Simulation summary

Crystal & Space group & System & Functional & Remark & Result \\
\hline
A15 Mo3Ga & Pm-3n & - & DFT-r2SCAN & without LO-TO splitting & top zone-centre optical mode 270 cm⁻¹ \\
I2O6Zn & P21, No. 4 & - & DFT-r2SCAN & signs depend on the cell's orientation & piezoelectric strain constant d34 -34.1 pC/N; piezoelectric strain constant d36 3.5 pC/N \\
r-BS & R-3m & at 300 K & r2SCAN+rVV10 & - & third-order force as a percentage of the second-order force for classical thermal displacements 11; percent 4-phonon contribution to τ⁻¹ of heat-carrying phonons 2; wave-like tunneling share of κ_L in percent 0.00 \\
LaNO4 & Pcca, No. 54 & electrons as charge carriers & HSE06+SOC & The electrons are so heavy that they may hop rather than move in bands, which the calculation assumes & thermoelectric power at 900 K and a carrier density of 1e+18 cm⁻³ -844 μV/K; thermoelectric power at 900 K and a carrier density of 1e+19 cm⁻³ -645 μV/K; thermoelectric power at 900 K and a carrier density of 1e+20 cm⁻³ -446 μV/K; thermoelectric power at 900 K and a carrier density of 1e+21 cm⁻³ -247 μV/K \\